Computed values

Te7 Y5 [C2/m] by r²SCAN+rVV10 -> Y–Te nearest-neighbor distance 2.99 Å
Cl8 Li1 Np1 Sn2 [P-1] by r²SCAN+rVV10 -> Li–Cl nearest-neighbor distance 2.50 Å, Sn–Cl nearest-neighbor distance 2.58 Å, Np–Cl nearest-neighbor distance 2.72 Å
NiSb3 [Im-3] by DFT-r2SCAN -> Ni–Sb nearest-neighbor distance 2.57 Å
Mn2PdZn9 [C2/m] by DFT-r2SCAN -> Mn–Zn nearest-neighbor distance 2.65 Å, distance between nearest zinc atoms 2.65 Å, Pd–Zn nearest-neighbor distance 2.69 Å
Cl5 Cu6 O8 Pb1 Se2 [C2/m] by r²SCAN+U+rVV10 -> Se–O nearest-neighbor distance 1.69 Å, Cu–O nearest-neighbor distance 1.89 Å, Cu–Cl nearest-neighbor distance 2.10 Å, Pb–O nearest-neighbor distance 2.40 Å
Al1 La3 Pd12 [P4/mmm] by DFT-r2SCAN -> Pd–Al nearest-neighbor distance 2.69 Å, distance between nearest palladium atoms 2.69 Å, La–Pd nearest-neighbor distance 2.95 Å
Ba3 Si4 [Immm] by DFT-r2SCAN -> distance between nearest silicon atoms 2.42 Å, Ba–Si nearest-neighbor distance 3.42 Å
Bi1 Ga1 La1 Sb1 [C222₁] by r²SCAN+rVV10 -> distance between nearest gallium atoms 2.59 Å, Ga–Sb nearest-neighbor distance 2.77 Å, distance between nearest bismuth atoms 3.14 Å, La–Sb nearest-neighbor distance 3.33 Å
C3H10Mn2N2Se2 [Cmc21] by r²SCAN+rVV10 -> N–H nearest-neighbor distance 1.02 Å, H–C nearest-neighbor distance 1.09 Å, N–Mn nearest-neighbor distance 2.17 Å, Mn–Se nearest-neighbor distance 2.48 Å
Mg8 Pd1 Zn2 [C2/m] by DFT-r2SCAN -> Mg–Pd nearest-neighbor distance 2.70 Å, Mg–Zn nearest-neighbor distance 2.75 Å
Ba1 S3 Sn1 [Cmcm] by r²SCAN+rVV10 -> Sn–S nearest-neighbor distance 2.56 Å, Ba–S nearest-neighbor distance 3.13 Å
Mg1 Sc6 Zn5 [Immm] by DFT-r2SCAN -> Sc–Zn nearest-neighbor distance 2.86 Å, Sc–Mg nearest-neighbor distance 2.97 Å
Ag2 Ba1 Pt3 [P6/mmm] by DFT-r2SCAN -> Pt–Ag nearest-neighbor distance 2.77 Å, Ba–Ag nearest-neighbor distance 3.22 Å
Bi1 Fe1 La3 [R3m] by r²SCAN+rVV10 -> La–Fe nearest-neighbor distance 2.47 Å, La–Bi nearest-neighbor distance 3.69 Å
C₁₂H₉Cl₅FeN₃P₃ [P2₁/m] by r²SCAN+rVV10 -> C–H nearest-neighbor distance 1.08 Å, distance between nearest carbon atoms 1.22 Å, P–N nearest-neighbor distance 1.58 Å, P–Cl nearest-neighbor distance 2.00 Å, Fe–C nearest-neighbor distance 2.01 Å
C₁₃H₁₆N₄O₃ [P-1] by r²SCAN+rVV10 -> H–N nearest-neighbor distance 1.01 Å, C–H nearest-neighbor distance 1.09 Å, C–N nearest-neighbor distance 1.16 Å, C–O nearest-neighbor distance 1.21 Å, distance between nearest carbon atoms 1.38 Å
Al2 Au1 Cu8 [C2/m] by DFT-r2SCAN -> Cu–Al nearest-neighbor distance 2.51 Å, distance between nearest copper atoms 2.51 Å, Cu–Au nearest-neighbor distance 2.62 Å
Al4 Ga3 Zn1 [Pmna] by DFT-r2SCAN -> Ga–Al nearest-neighbor distance 2.80 Å, Zn–Ga nearest-neighbor distance 2.82 Å, distance between nearest aluminum atoms 2.83 Å
As4 Ca3 Zn2 [C2/m] by DFT-r2SCAN -> distance between nearest arsenic atoms 2.48 Å, Zn–As nearest-neighbor distance 2.54 Å, Ca–As nearest-neighbor distance 2.95 Å
Ge1 In5 [Cmmm] by DFT-r2SCAN -> In–Ge nearest-neighbor distance 3.03 Å, distance between nearest indium atoms 3.13 Å
Li4 O5 Pu1 [I4/m] by DFT-r2SCAN -> Pu–O nearest-neighbor distance 1.98 Å, Li–O nearest-neighbor distance 2.03 Å
CaPdIn4 [Cmcm] by DFT-r2SCAN -> Pd–In nearest-neighbor distance 2.69 Å, distance between nearest indium atoms 3.04 Å, Ca–In nearest-neighbor distance 3.23 Å
Cd1 Ge1 K1 P2 [P-1] by r²SCAN+rVV10 -> Ge–P nearest-neighbor distance 2.34 Å, Cd–P nearest-neighbor distance 2.55 Å, K–P nearest-neighbor distance 3.23 Å
Ca2Pd2ZnGa [Ibam] by DFT-r2SCAN -> Pd–Ga nearest-neighbor distance 2.55 Å, Pd–Zn nearest-neighbor distance 2.58 Å, Ca–Pd nearest-neighbor distance 3.14 Å
Ni1 Y1 Zr2 [P4mm] by DFT-r2SCAN -> Zr–Ni nearest-neighbor distance 2.69 Å, Y–Ni nearest-neighbor distance 3.01 Å, distance between nearest zirconium atoms 3.12 Å
Ta2Mn [Cmcm] by DFT-r2SCAN -> Ta–Mn nearest-neighbor distance 2.62 Å
Ca1 Ir1 Sb1 [Pnma] by DFT-r2SCAN -> Ir–Sb nearest-neighbor distance 2.65 Å, Ca–Ir nearest-neighbor distance 3.07 Å
In1 Ni1 Sc2 [P4/mmm] by DFT-r2SCAN -> Sc–Ni nearest-neighbor distance 2.74 Å, Sc–In nearest-neighbor distance 3.13 Å
Ag17 Ba1 Ca1 [R3m] by DFT-r2SCAN -> distance between nearest silver atoms 2.77 Å, Ca–Ag nearest-neighbor distance 3.34 Å, Ba–Ag nearest-neighbor distance 3.43 Å
C2 Hf3 P1 [P6₃/mmc] by DFT-r2SCAN -> Hf–C nearest-neighbor distance 2.29 Å, Hf–P nearest-neighbor distance 2.63 Å
Pd2 Pt1 [I4/mmm] by DFT-r2SCAN -> distance between nearest palladium atoms 2.76 Å, distance between nearest platinum atoms 2.76 Å
Cl6 Hg1 Li4 [Cm] by r²SCAN+rVV10 -> Li–Cl nearest-neighbor distance 2.43 Å, Hg–Cl nearest-neighbor distance 2.54 Å